Simulation summary

crystal & space group & case & theory & remark & highest-frequency Γ mode without LO–TO splitting [cm^-1] \\
\hline
Ca$_2$CrO$_3$Cl & P4/nmm, #129 & - & rVV10 & without LO-TO splitting & 691 \\
Be$_4$ZnSe$_5$ & I-4m2, #119 & - & GFN1-xTB (tight binding) & without LO-TO splitting & 594 \\
C$_{22}$H$_{14}$ & P-1, #2 & P = 0.5 GPa & rVV10 & without LO-TO splitting & 3116 \\
Sr2ZnH6 & P-3m1 & - & SevenNet-0 (machine-learned potential) & without LO-TO splitting & 1232 \\
Cu$_8$Sn$_3$ & C2/m, #12 & - & GGA-PBEsol & without LO-TO splitting & 204 \\
BiSeO & I4/mmm, #139 & - & MACE-MPA-0 (machine-learned potential) & without LO-TO splitting & 372 \\
Ag9Cu & Pmmm & - & EAM (force field) & doubtful: it relaxed to a cell whose proportions differ from the given one's by over 8%; without LO-TO splitting & 179 \\
Al$_2$Co$_5$Ni & I4/mmm, #139 & - & LDA & without LO-TO splitting & 388 \\
CaMgGa$_2$Al & I-4m2, #119 & - & MACE-MPA-0 (machine-learned potential) & without LO-TO splitting & 247 \\
ZrPt$_2$In$_5$ & I4/mmm, #139 & - & PET-OMat-S (machine-learned potential) & without LO-TO splitting & 158 \\
ZrNiAuSi2 & I-4m2 & - & SevenNet-0 (machine-learned potential) & without LO-TO splitting & 542 \\
Ti$_4$MnPd$_3$ & P4/mmm, #123 & - & MACE-MPA-0 (machine-learned potential) & without LO-TO splitting & 249 \\
C$_{16}$H$_{12}$N$_2$O$_8$PtS$_4$ & P-1, #2 & - & r2SCAN+D3(BJ) & without LO-TO splitting & 3245 \\
PdCu$_4$In$_3$ & P3m1, #156 & - & PET-OMat-S (machine-learned potential) & without LO-TO splitting & 219 \\
NiPd$_5$In$_4$ & C2/m, #12 & - & PET-OMat-S (machine-learned potential) & without LO-TO splitting & 209 \\
Cr$_7$Pt & I4/mmm, #139 & - & MACE-MPA-0 (machine-learned potential) & without LO-TO splitting & 266 \\
WAg & Pm-3m, #221 & P = 12 GPa & GGA-PBEsol & without LO-TO splitting & 177 \\
W$_2$RuCo$_5$ & Amm2, #38 & - & PET-OMat-S (machine-learned potential) & without LO-TO splitting & 294 \\
C$_{18}$H$_{10}$Cl$_2$N$_2$O$_4$ & P2$_1$/c, #14 & - & BEEF-vdW & without LO-TO splitting & 3192 \\
Sc2Pt6B & Fm-3m & - & MACE-MPA-0 (machine-learned potential) & without LO-TO splitting & 583 \\
Ta$_2$Pt$_9$Ni & P4/mmm, #123 & - & EAM (force field) & without LO-TO splitting & 188 \\
Sc$_4$PSe$_3$ & I4/mmm, #139 & - & SevenNet-0 (machine-learned potential) & without LO-TO splitting & 311 \\
TaSnSe$_2$ & P6$_3$/mmc, #194 & - & HSE & without LO-TO splitting & 288 \\
ordered Ta$_{0.6}$Nb$_{0.4}$C & Immm, #71 & - & PET-OMat-S (machine-learned potential) & without LO-TO splitting & 610 \\
Co2PtMn & Pmmm & - & r²SCAN & not the ground state; doubtful: it relaxed to a cell whose proportions differ from the given one's by over 8%; without LO-TO splitting & 270 \\
Zn$_2$Hg$_2$SeTe$_3$ & P3m1, #156 & - & MACE-MPA-0 (machine-learned potential) & without LO-TO splitting & 175 \\
Au$_2$AlGaSSe$_3$ & P1, #1 & - & GGA-PBEsol & without LO-TO splitting & 392 \\
Fe$_6$CoNi$_5$ & P2/m, #10 & - & EAM (force field) & without LO-TO splitting & 297 \\
Sc$_4$Ag$_2$LiAl & R-3m, #166 & - & GGA-PBEsol & without LO-TO splitting & 348 \\
Pb2CuWO6 & Fm-3m & - & CHGNet 0.3.0 (machine-learned potential) & without LO-TO splitting & 826 \\
TaV$_4$W$_5$ & P4/mmm, #123 & - & GGA-PBEsol & without LO-TO splitting & 325 \\
Hf$_3$VCo$_4$ & P4/mmm, #123 & - & GGA-PBEsol & without LO-TO splitting & 248 \\